First-principles data

PbCu8Si3S12 (P1); B3LYP; magnetic moment: 0.00 μB/atom
As2 Bi4 Se3 (P3̄m1); r2SCAN+rVV10; computed band gap: 0.00 eV
Pb4 S4 Sn1 Te1 (R3m); HSE; computed least direct gap: 0.71 eV
anti-bixbyite trizinc dinitride; r2SCANh; formation energy: -0.04 eV/atom [experiment: formation enthalpy = -22.6 kJ/mol, or -0.0468 eV/atom (cubic, 298 K)]
S1 Ti2 Zr1 (Cmcm); r²SCAN; shear modulus: 86 GPa; Young's modulus: 216 GPa
melilite-type Ba₂MnSi₂O₇, ion: Cu, by: interstitial, directions: 1; r2SCAN (on a learned potential's structures, which DFT didn't relax again where its forces were small, with any size correction from that potential's own relaxations) (remark: here with no correction for the supercell's size); migration barrier for interstitial Cu along the easiest path: 0.637 eV
Mg2 Na3 S6 Sb1 (C2/m); a calculation of effective masses (r2SCAN on HSE06's structure, without spin-orbit coupling); distance from the electrons' edge to the other spin's: 0.00 eV; electrons' distance to the next band at their edge: 2.95 eV; holes' least distance to the next band, among the states near their edge: 0.00 eV; hole mass in the lightest direction: 0.86 mₑ; hole mass in the heaviest direction: 7.13 mₑ; distance from the holes' edge to the other spin's: 0.00 eV
Nd1 Rh3 Si2 (Imma); r²SCAN (remark: 4f moments left out); magnetic moment: 0.00 μB/atom